DFT results

When NiPdP in P-62m is calculated with r²SCAN, the total magnetic moment per atom is 0.00 μB/atom. When BBO in Pbcn is calculated with r²SCAN, the total magnetic moment per atom is 0.00 μB/atom. When PdGe2Si21O48 in C2 is calculated with r²SCAN (remark: the magnetic order is undecided), the total magnetic moment per atom is 0.03 μB/atom. When F48 Mo8 Sr1 Y7 in P-1 is calculated with r2SCAN+U (remark: the magnetic order is undecided), the total magnetic moment per atom is 0.17 μB/atom. When Co4 Gd1 Sn6 in I-42m is calculated with r²SCAN, the total magnetic moment per atom is 0.80 μB/atom. When sulphotsumoite (Bi3Te2S) is calculated with r²SCAN, the total magnetic moment per atom is 0.00 μB/atom. We ran r²SCAN on Ir5 Sc6 Zn1 in Immm and found that its total magnetic moment per atom is 0.00 μB/atom. We ran HSE06+D3 on In5 Sb3 Sn1 Te1 in P1 and found that its total magnetic moment per atom is 0.00 μB/atom. We ran HSE06 on Cd1 Mg3 O4 in Pmn2_1 and found that its total magnetic moment per atom is 0.00 μB/atom. When La1 Li1 Sb1 in P4/nmm is calculated with r2SCAN+rVV10, the total magnetic moment per atom is 0.00 μB/atom. We ran r²SCAN on Cu1 In2 Li2 in R-3m and found that its total magnetic moment per atom is 0.00 μB/atom. We ran r²SCAN on P2 Te1 Th3 in P-3m1 and found that its total magnetic moment per atom is 0.00 μB/atom. When Be2 In1 Zr2 in P-3m1 is calculated with r²SCAN, the total magnetic moment per atom is 0.00 μB/atom. We ran r2SCAN+rVV10 on Ag1 F3 Zn1 in Pm-3m and found that its total magnetic moment per atom is 0.00 μB/atom. When Li12Fe3Ge(HPO4)4(PO4)4 in P-1 is calculated with r2SCAN+U (remark: the magnetic order is undecided), the total magnetic moment per atom is 0.07 μB/atom. When Ag3 Zn1 in Cmce is calculated with r²SCAN, the total magnetic moment per atom is 0.00 μB/atom. We ran r2SCAN+rVV10 on Bi13 O20 in I23 (remark: the magnetic order is undecided) and found that its total magnetic moment per atom is 0.03 μB/atom. When V2GaC in P63/mmc is calculated with r²SCAN, the total magnetic moment per atom is 0.00 μB/atom. When C6H9AsO6 in R3c is calculated with r2SCAN+rVV10, the total magnetic moment per atom is 0.00 μB/atom. We ran r²SCAN on Fe1 O48 Sc7 W12 in P1 (remark: the magnetic order is undecided) and found that its total magnetic moment per atom is 0.07 μB/atom. When N6 Sc1 Ti4 in Cmcm is calculated with r²SCAN, the total magnetic moment per atom is 0.00 μB/atom. When Ni7 Pd1 S16 in R-3 is calculated with r²SCAN, the total magnetic moment per atom is 0.00 μB/atom. When Ca3 La1 P3 in R3c is calculated with r2SCANh, the total magnetic moment per atom is 0.00 μB/atom. We ran r2SCAN+U on MgNi2O4 in I41/amd and found that its total magnetic moment per atom is 0.29 μB/atom.